DD-r²SCAN predicts that substitutional silver on the silicon site in beta-Si$_3$N$_4$ (most favourable atomic arrangement for each defect charge) (remark: the supercell may bias an open shell's anisotropy; not checked against measurements) has a lowest principal value of the elastic dipole (positive if it expands the crystal) (charge -2, Fermi level at the valence band top) of 16.1 eV, a middle principal value of the elastic dipole (positive if it expands the crystal) (charge -2, Fermi level at the valence band top) of 28.6 eV and a highest principal value of the elastic dipole (positive if it expands the crystal) (charge -2, Fermi level at the valence band top) of 28.9 eV.
DD-r²SCAN predicts that a fluorine–tin defect pair ($\mathrm{F_{i}}$–$\mathrm{Sn_{Ga}}$) in InGaZnO$_4$ (#10) (ordered-cation model, ground-state structure for each q) (remark: the supercell may bias an open shell's anisotropy; not checked against measurements) has a lowest principal value of the elastic dipole (positive if it expands the crystal) (charge +1, Fermi level at the valence band top) of 19.7 eV, a middle principal value of the elastic dipole (positive if it expands the crystal) (charge +1, Fermi level at the valence band top) of 21.4 eV and a highest principal value of the elastic dipole (positive if it expands the crystal) (charge +1, Fermi level at the valence band top) of 24.4 eV.
r²SCAN predicts that interstitial H next to interstitial H in Si2N2O (Cmc21) (in its lowest form at each charge) (remark: not checked against measurements) has a lowest principal value of the elastic dipole (positive if it expands the crystal) (charge 0) of 3.9 eV, a middle principal value of the elastic dipole (positive if it expands the crystal) (charge 0) of 4.1 eV and a highest principal value of the elastic dipole (positive if it expands the crystal) (charge 0) of 6.8 eV.
DD-r²SCAN predicts that a hydrogen–oxygen defect pair ($\mathrm{H_{i}}$–$\mathrm{O_{N}}$) in 2H-AlN (most favourable atomic arrangement for each defect charge) (remark: not checked against measurements) has a lowest principal value of the elastic dipole (positive if it expands the crystal) (charge 0) of 1.5 eV, a middle principal value of the elastic dipole (positive if it expands the crystal) (charge 0) of 1.5 eV and a highest principal value of the elastic dipole (positive if it expands the crystal) (charge 0) of 5.6 eV.